{"formula": "ZrHfO4", "sg": "P-1, no. 2", "case": "Cd replacing Hf (CdHf), ordered alloy", "xc": "r²SCAN", "Bader charge on Cd for defect charge state q = 0 [e]": 1.36, "Bader charge on Cd for defect charge state q = -2 [e]": 1.37}
{"formula": "HfSiO4", "sg": "I41/amd", "case": "Cd on Hf's site", "xc": "r²SCAN", "remark": "this charge state isn't settled", "Bader charge on Cd for defect charge state q = +1 [e]": 1.47}
{"formula": "CdF2 (111) surface", "case": "top Cd atom (originally bonded to 7 F) carrying 2 CO, 1.50 nm² slab cell", "xc": "r2SCAN+rVV10", "remark": "a state may be metastable", "Bader atomic charge of Cd [e]": 1.42, "overall QTAIM (Bader) charge of the ligands [e]": 0.10, "outward shift of the Cd atom [Å]": 1.43, "minimum bond length of the Cd atom to the surface [Å]": 2.10, "number of bonds still linking the Cd atom to the surface": 4}
{"formula": "bare GaP(110) surface", "case": "neutral Cd atom on Ga's site, in-plane supercell area 1.25 nm²", "xc": "r2SCAN+rVV10", "Bader charge of the Cd atom in the top atomic layer [e]": 0.59, "q_Bader(Cd), second atomic layer [e]": 0.57, "Bader charge of Cd in the third atomic layer [e]": 0.58, "Bader charge of the Cd atom in the fourth atomic layer [e]": 0.59, "q_Bader(Cd), sixth atomic layer [e]": 0.58}